Calculated properties

| formula | symmetry | system | theory | remark | result |
|---|---|---|---|---|---|
| ruthenium silicide Ru₂Si | Pnma | Si self-interstitial (Siᵢ) | RPBE | the same calculation in r2SCAN missed its lab check on diffusion in compounds; a lower path may exist | activation energy for diffusion along c (formation + migration), stoichiometric crystal at 300 °C 3.64 eV |
| iridium monosilicide | Pnma | Ir vacancy (V_Ir) | RPBE | the same calculation in r2SCAN missed its lab check on diffusion in compounds; the perfect crystal would probably distort at 0 K; a lower path may exist; the crystal distorts easily, so it may depend on the cell; may not be converged with the cell's size | total activation enthalpy of diffusion along [100], ΔHf + ΔHm, at stoichiometry and 300 °C 4.33 eV; activation energy for diffusion along b (formation + migration), stoichiometric crystal at 300 °C 4.38 eV; activation energy for diffusion along c (formation + migration), stoichiometric crystal at 300 °C 4.49 eV |